Crystal, Space group, System, Theory, Remark, Result
polar orthorhombic (Pca21) HfO2 with Mg on 6.25% of the cation sites and compensating vacancies on 3.12% of the O sites, -, "(001) film at -2% biaxial strain, one quasi-random Hf30Mg2O62 cell", LDA, not checked against measurements, "direction-averaged clamped-strain static permittivity 21.6; εzz^S (static, z along the film normal) 24.8; mean optical dielectric constant 5.03; static dielectric tensor component ε11 at fixed strain, with 1 along the long axis a 18.5; static dielectric tensor component ε22 at constant strain 21.6; εcc(0) at fixed strain, c being the polar axis 24.8"
Ga2O3 in the amorphous state, -, "Ga atom (bonded to 5 O; 2.91 Å from the defect) at an O vacancy with one H 2.9 Å away (charge -1; as H on metal; the missing O was bonded to 3 Ga; the metals nearest to the vacant site are Ga at 1.3 Å, Ga at 1.6 Å, Ga at 2.6 Å, Ga at 3.5 Å and Ga at 3.5 Å)", LAK on r²SCAN geometries, such values missed their lab check; a learned potential made the glass; metals trap two of the electrons, C_Q (e²qQ/h) of ⁷¹Ga 19.9 MHz
(110)-oriented ZnF2 surface, -, "ligand transfer F* + SOCl2 → Cl* + SOFCl, which hands Cl to a top Zn atom (originally bonded to 5 F), 1.65 nm² cell", RPBE//r²SCAN+rVV10, r2SCAN+rVV10 missed its lab check on barriers; a lower path may exist, Ea from the adsorbed state 0.45 eV; energy of the TS referenced to the separated reactants 0.66 eV; energy barrier of the back reaction from the adsorbed products 0.07 eV
reactant complex of the gas-phase protolysis Cu(dmap)2 + N2H4 → Cu(NH2NH)(dmap) + Hdmap, -, "doublet; Hdmap: 1-dimethylamino-2-propanol, dmap: 1-dimethylamino-2-propoxide", ωB97X-D3(BJ), -, length of the Cu–O bond that is cleaved in the reaction 1.92 Å; Mayer bond order (MBO) of the Cu–O bond cleaved during the reaction 1.00; length of the H–N bond that is cleaved in the reaction 1.02 Å; Mayer bond order (MBO) of the H–N bond cleaved during the reaction 0.97; Cu-N internuclear distance for the bond formed in going from reactants to products 2.30 Å; Mayer bond order (MBO) of the Cu–N bond created during the reaction 0.27
alpha-quartz SiO2, P3221, "Al on Si's site next to Sn on Si's site, charge 0, C1 symmetry, local vibrational mode: the only one, mostly of atoms other than the defect's Al, in a phonon gap", r2SCAN, "its lab check passed, but had no case like this", harmonic isotopic shift on replacing ¹⁶O with ¹⁸O at a site 1.74 Å from the defect's Al -37.9 cm-1
the reaction CH3C(CH)O* → CH3CCH* + O* on Al-terminated NiAl(100), -, -, optB88-vdW//rev-vdW-DF2, the same calculation in rev-vdW-DF2 missed its lab check; the surface itself rearranges, "forward barrier Ea,fwd, referenced to the adsorbed reactant 0.42 eV"
the reaction Rh(hfac)(CO)2* → Rh(hfac)(CO)* + CO* on Rh(100), -, hfac: hexafluoroacetylacetonate, rev-vdW-DF2, this method puts whole depositions too far uphill, reaction energy with each species adsorbed separately -0.08 eV
amorphous Si3N4 with 4.3 F and 4.3 NH per nm², -, "etch step (*N)SiF3 + Cl(g) → *N• + SiClF3(g) (Cl• breaking the last Si-N back bond, from the Si side; once the site has reacted with 2 HF), at a site where one Si atom starts bonded to F at 1.57, F at 1.58, F at 1.58, N at 1.67 Å, 1.16 nm² cell", rev-vdW-DF2//r²SCAN+rVV10, "not checked against measurements; its edge-sharing tetrahedra may be unusually reactive; one patch of a glass that a learned potential made; one site of one small amorphous model; the product is barely a minimum; the surface is metastable, as it has a lower form", energy to desorb the gaseous product 0.38 eV
NbSi2, P6222, "Os migration by the vacancy mechanism, on Nb's site, paired with a vacancy of Nb", RPBE on r²SCAN geometries, not checked against measurements; an upper bound; activation energies built on it missed their lab check, energy barrier for migration parallel to [001] 4.96 eV; upper limit on the migration energy for diffusion in all three dimensions 5.26 eV; energy of the highest solute–vacancy exchange transition state above the lowest-energy solute–vacancy pair 4.40 eV
SiO2 layer on the 4H-SiC(11-20) surface, -, "Si vacancy (charge +1; spin moment 1 μB; 0.7 Å into the 4H-SiC from the interface; nearest its centre are C at 0.4 Å, O at 1.4 Å and C at 1.6 Å) in a stack", PBEsol on HSE06 geometries, atoms' shifts narrowly missed their lab check; one small model of the interface; includes a wider rearrangement of the stack; atoms move off their sites, "initial-state Si 2p binding-energy shift caused by the defect (one atom 3.0 Å from the defect's centre, the 4th highest in value of 4 sorts there) 0.25 eV; defect-induced initial-state Si 2p binding-energy shift for one atom 3.0 Å from the defect center (3rd highest value among 4 site types at that distance) 0.34 eV; defect-induced chemical shift of the silicon 2p binding energy (initial state, one atom, 2nd highest value among 4 environments at 3.0 Å from the defect centre) 0.41 eV; defect-induced initial-state Si 2p binding-energy shift for one atom 3.0 Å from the defect center (highest value among 4 site types at that distance) 0.66 eV; defect-induced initial-state O 1s core-level shift for one atom 3.0 Å from the defect center 2.70 eV; defect-induced initial-state C 1s core-level shift for one atom 3.1 Å from the defect center 0.15 eV"
hydroxylated α-phase Al2O3(0001) at 15.3 bridging OH per nm², -, "reaction O-H* + AlHMe2 → O-AlMe2* + H2 (first ligand exchange), 1.37 nm² cell", r²SCAN+rVV10, not checked against measurements, energy change on reactant adsorption (adsorbed minus separated) -1.92 eV; energy of reaction ΔEr at the most favourable site studied (reactants and products both separated) -2.47 eV
c-boron nitride, -, "B-site Ni (Ni_{B}), net spin 2 μB at charge +1 and 3 μB at charge 0", HISS, -, offset ΔQ of the potential energy curve minima for charge states +1 and 0 0.54 amu^½ Å; ΔR_max between charge states +1 and 0 0.05 Å
indium monophosphide (InP), -, "interstitial H atom next to P-site N (H_{i}–N_{P}), charge 0, spin 1/2, about C3v symmetry, nucleus: In with 4 P at 2.55 to 2.56 Å, 4.07 Å from the atom with the most spin, mean of 3 alike", PBEsol on HSE06 geometries, -, Voronoi atomic spin population ρ 0.019 electrons
dimerized Si(100)-(2×1) with one terminal Si-F bond per dimer atom, -, "etch step (*Si)2(*SiF)SiF + HF(g) → (*Si)2SiF2 + *SiHF (HF breaking the Si-Si dimer bond; biaxially strained by +2%), 1.23 nm² cell", HSE06-D3(BJ)//r²SCAN+rVV10, r2SCAN+rVV10 missed its lab check on barriers, Ea (from the adsorbed state) 1.58 eV
Ir(CH2CHCH2)3* → Ir(CH2CHCH2)2(CH2CCH2)* + H* on Ir(111) already carrying 5.0 × 10¹⁴ O adatoms/cm², -, 1.61 nm² cell, RPBE//rev-vdW-DF2, -, "ETS(covered) − ETS(clean), both relative to the gas phase 0.22 eV"
c-indium sesquioxide, -, "In-site Re (Re_{In}), on the In site with 6 O neighbours at a mean 2.19 Å, net spin 1 μB at charge +3 and 2 μB at charge +2", HSE06, "such barriers missed their lab check, and real ones can be far lower", classical electron capture barrier at charge +3 from the configuration coordinate diagram 0.00 eV; electron capture barrier from Marcus theory (initial charge state +3) 0.00 eV
amorphous In-Ga-Zn oxide (In:Ga:Zn = 5:1:6), -, "O atom (bonded to 2 In and 2 Zn; 2.64 Å from the defect) at an O vacancy (charge +2; the missing O was bonded to 1 In and 3 Zn; nearest metals Zn at 2.2 Å, In at 2.3 Å, Zn at 2.3 Å, Zn at 2.9 Å and Zn at 3.7 Å)", r2SCAN, such values missed their lab check; a learned potential made the glass; includes a lasting rearrangement of the glass, ¹⁷O quadrupolar coupling constant C_Q 2.83 MHz; asymmetry ηQ of the quadrupole coupling tensor 0.36
HfSiO4, I41/amd, "Sn on Hf's site, charge +1, spin 1/2, about C1 symmetry, nucleus: Sn with 7 O at 2.04 to 2.22 Å, part of the defect, 2.81 Å from the atom with the most spin", HSE06, -, Voronoi atomic spin population ρ -0.002 electrons; site-projected net spin of s character (PAW sphere) -0.001 electrons; p-projected spin magnetization within the atom's PAW sphere -0.002 electrons
clean GaSb(110), -, "neutral Se atom on Sb's site, 1.58 nm² cell", r²SCAN+rVV10, this method missed its lab check; may include the trapping of the dopant's carrier, "E(top layer) − E(layer 6) -0.81 eV; subsurface segregation energy from layer 6 to layer 2, negative if favored -0.35 eV; ΔE_seg from layer 6 to layer 3, negative when the atom prefers layer 3 -0.07 eV; ΔE_seg (L6 → L4), <0 favourable -0.16 eV"
"Hf-doped GaAs (F-43m, 6.25% of Ga sites substituted, 1.4×10²¹ cm⁻³)", -, "periodic array of neutral dopants, at the undoped r2SCAN lattice, no spin-orbit coupling", TASK on r²SCAN geometries, not checked against measurements, "mean energy of the second-lowest minority-spin Hf d level in the conduction band above the valence band edge 4.90 eV; E_bottom of the second-lowest minority-spin Hf d level in the CB measured from the VBM 4.18 eV; E_top of the second-lowest minority-spin Hf-d resonance in the conduction band, relative to the valence-band maximum 5.29 eV; filling fraction of the second-lowest Hf d level in the conduction band for the minority spin 0.0 %; Hf character of the second-lowest minority-spin Hf-d level in the CB 34 %"
amorphous Ga-Zn-O with Ga:Zn = 1:2, -, "O atom (neighbours Ga at 1.82 Å (which has 4 O), Ga at 1.84 Å (4 O), Zn at 1.96 Å (3 O); 2.49 Å from the defect) at an O vacancy with one H 2.9 Å away (charge 0; as H on metal; the missing O was bonded to 1 Ga and 3 Zn; the metals nearest to the vacant site are Zn at 1.7 Å, Zn at 1.9 Å, Ga at 3.4 Å, Zn at 3.4 Å and Ga at 3.6 Å)", LAK on r²SCAN geometries, not checked against measurements; a learned potential made the glass; this form is never the stable one in HSE06, ¹⁷O isotropic hfcc -50.9 MHz; ¹⁷O hyperfine principal value (smallest in magnitude) -45.1 MHz; ¹⁷O hyperfine coupling Ayy (intermediate-magnitude principal value) -45.4 MHz; ¹⁷O hyperfine principal value (largest in magnitude) -62.2 MHz
rutile SnO2, P42/mnm, "Pd on Sn's site, charge +1, spin 1/2, about C2v symmetry, nucleus: Sn with 6 O at 2.06 to 2.09 Å, 4.87 Å from the atom with the most spin, mean of 4 alike", r²SCAN on HSE06 geometries, -, Voronoi atomic spin population ρ 0.000 electrons
reaction NiCp(NO)* → Ni(Cp)* + NO* on Si-terminated NiSi2(111) precovered with 5.2 I per nm², -, 1.15 nm² cell, harmonic transition-state theory on optB88-vdW//rev-vdW-DF2, "the same calculation in rev-vdW-DF2 missed its lab check on clean surfaces' barriers; may be too fast, as any rise to the separated fragments isn't counted", decadic logarithm of the reactive sticking coefficient at 300 °C in the absence of blocking by the layer -1.9
w-Al0.741Zn0.130Ti0.130N with a 180° domain wall on (10-10), -, "the zigzag inversion boundary IDB*, one random arrangement of 216 sites", r²SCAN on r²SCAN+rVV10 geometries, not checked against measurements, DW energy 189 mJ/m²; average domain wall migration barrier per unit area for a one-step advance of a flat wall 387 mJ/m²
reaction Co(Me-amd)2* + O* → Co(Me-amd)* + CH3NC(CH3)(O)NCH3* on Co(0001), -, "Me-amd: N,N'-dimethylacetamidinate", rev-vdW-DF2, "the saddle has no imaginary mode on a rigid slab; the barrier may be too low, as DFT didn't follow the whole path; DFT didn't follow the whole path", transition-state Co–N bond length for the bond being broken 3.75 Å; C-O bond length in the transition state (forming bond) 1.56 Å; net Bader charge of the adsorbate at the transition state -1.81 e; zero-point vibrational energy correction to the forward reaction barrier -0.08 eV
a-In–Ga–Zn–O with cation ratio In:Ga:Zn = 3:1:1, -, "O atom (bonded to 4 In; to 3 In without the defect; 3.97 Å from the defect) at interstitial H (charge +1; as a hydroxyl; nearest metals Zn at 2.3 Å, In at 2.6 Å, In at 2.6 Å, In at 2.6 Å and In at 3.0 Å)", r2SCAN, such values missed their lab check; a learned potential made the glass; the structure isn't a minimum in HSE06; includes a lasting rearrangement of the glass, ¹⁷O quadrupolar coupling constant C_Q 2.60 MHz; asymmetry ηQ of the quadrupole coupling tensor 0.44
elementary step N2O* → N2* + O* on Mo(110) precovered with 2.3 cyclopentadienyl groups per nm², -, 1.75 nm² cell, harmonic transition-state theory on rev-vdW-DF2, this method missed its lab check on clean surfaces' barriers, "log₁₀(k_−1/s⁻¹), reverse step, per site with θ = 1 for each reacting adsorbate, T = 300 °C -13.0; decadic logarithm of the reactive sticking coefficient at 300 °C in the absence of blocking by the layer 0.0"
bare C54-phase TiSi2(001), -, "In atom (bonded to Si of the surface) of reacted InCl3 (split into In (on Si) and 3 × Cl (on Ti)), coverage 0.64 per nm²", PBEsol ΔSCF on r²SCAN+rVV10 geometries, "its lab check passed, but had no case like this; the thin slab distorts; the surface is metastable, as it has a lower form; its calibration, in a metal, may not carry over; other products may be lower", "In 3d5/2 binding energy (referenced to the Fermi level, calibrated to one measured line) 444.53 eV"
cubic yttrium(III) oxide, -, "Be_{i} migration, path: the lowest for long-range travel, charge +2", HSE06, a rival form or path lies close; not checked against measurements, "lowest eigenvalue of the saddle-point elastic dipole tensor relative to the orientation-averaged ground state (positive for lattice expansion) -13.1 eV; intermediate principal component of the activation elastic dipole, saddle point minus orientation-averaged ground state (positive if it expands the crystal) -1.2 eV; max. principal value of the migration dipole tensor, transition state minus orientational average of the ground state (> 0 for expansion) -0.1 eV"
gaseous InCl(OH2), -, name: aquachloroindium, G0W0@ωB97X-D3(BJ)//ωB97X-D3(BJ), -, "binding energy of occupied level 1, counted from the highest, with levels of like energy grouped 9.2 eV"
bare Ru(0001), -, "band of the antisymmetric C-H stretch of CH3 bonded to Al and Ru (one mode per cell) at the reacting site after the step AlMe3 → AlMe2* + Me*, 1.0 nm² cell", r²SCAN+rVV10, not checked against measurements; the product may have lower forms, infrared band strength per cell for out-of-plane polarisation 0.3 km/mol
freestanding (001)-oriented monoclinic HfO2 (P21/c) thin film with a thickness of 6 cation layers, -, "2×1 cell, bare, doped with 1 Ca for Hf and 1 O vacancy per 53 Å² cell, dopants in the outermost cation layer", LDA on r²SCAN+rVV10 geometries, not checked against measurements, "ΔE_sol per Ca, B1 CaO → m-HfO2 -1.210 eV per Ca; doping-induced change in the vacuum level difference (dopant-side surface minus opposite surface) -0.88 eV"